Simulation summary

Q: What does DFT-r2SCAN give for Bi replacing S in hawleyite (CdS) (remark: the spin is unsure)?
A: The local magnetic moment on the Bi atom in charge state 0, within its PAW sphere is 0.42 μB.